[PBE0-D3(BJ)//ωB97X-V] gaseous Ni(NH2)2Cl2 (remark: spin-contaminated; a species has a lower, rearranged form): ΔE_ST (triplet minus singlet) = 4.5 kJ/mol, energy of the quintet relative to the singlet = 28.7 kJ/mol